compound & symmetry & theory & ε′(633 nm) & dielectric loss factor ε″ at 633 nm wavelength \\
\hline
cubic Na6Au2O & No. 225 & DFT (r2SCAN) & -1.6 & 2.5 \\